## 3C-SiC (space group F-43m), Ir on Si's site, 3C polytype, charge 0, spin 1/2, about Cs symmetry, nucleus: C with 4 Si at 1.88 to 1.89 Å, 4.77 Å from the atom with the most spin, mean of 2 alike, the 3rd highest in isotropic coupling's size of 4 such
DD-PBE0 on HSE06 geometries results
remark: probably depends on the cell's size
isotropic ¹³C hyperfine coupling a: 12.4 MHz
axial ¹³C hyperfine coupling b (A∥ = a + 2b): 0.62 MHz
net spin on the atom (in its Voronoi cell): 0.008 electrons

## C (space group Fd-3m), Au on C's site, charge -2, spin 1/2, about Cs symmetry, nucleus: C with 4 C at 1.52 to 1.55 Å, 5.35 Å from the atom with the most spin, mean of 2 alike
DD-PBE0 on HSE06 geometries results
isotropic ¹³C hyperfine coupling a: 25.9 MHz
axial ¹³C hyperfine coupling b (A∥ = a + 2b): 1.91 MHz
net spin on the atom (in its Voronoi cell): 0.017 electrons